Computed values

α-Al$_2$O$_3$, complex of oxygen-site fluorine and aluminum-site zirconium, charge +1, spin 1/2, about C1 symmetry, nucleus: Al with 6 O at 1.83 to 1.98 Å, 3.56 Å from the atom with the most spin / r2SCAN on HSE06 geometries / aluminum-27 nuclear quadrupole coupling eQV_zz/h: -3.02 MHz / Voronoi spin population of the atom: 0.003 electrons